Calculated properties

Task: estimate the result of a mean-field microkinetic model on r2SCAN+rVV10//rev-vdW-DF2 (worse than guessing on published processes) for thermal ALD of Pt on Pt(111) from Pt(CH3)2(cod), then O2 (doses: 10 Pa for 2 s then 100 Pa for 10 s, with 5 s purges, cod: 1,5-cyclooctadiene) (remark: this model missed its lab check; the precursor already loosens a ligand as it lands; the model has no sink for the precursor's carbon, so any that stays limits growth; no growth of Pt, with solid C favoured; that may be false, as this functional puts deposition too far uphill).
Answer: net Pt growth per cycle (100 °C) 0.00 atoms/nm² and net Pt growth per cycle (200 °C) 0.016 atoms/nm²